Simulation summary

transition-state theory on RPBE with r2SCAN+rVV10's prefactor run on single Ru adatom on 1.5% biaxially tensile-strained Cu(110) (remark: not checked against measurements; the adatom is metastable, as it's lower once it enters or rearranges the surface; the prefactor is assumed, and may be tenfold off) finished: rate per path of exchange with a surface atom (25 °C) = 6.6e+06 s⁻¹, rate per path of exchange with a surface atom (100 °C) = 8.7e+07 s⁻¹, rate per path of exchange with a surface atom (250 °C) = 1.7e+09 s⁻¹, rate per path of exchange with a surface atom (400 °C) = 8.4e+09 s⁻¹